First-principles data

V8Pt in I4/mmm
functional: LDA
remark: doubtful: it includes the strain energy of another functional's geometry
formation energy: -0.20 eV/atom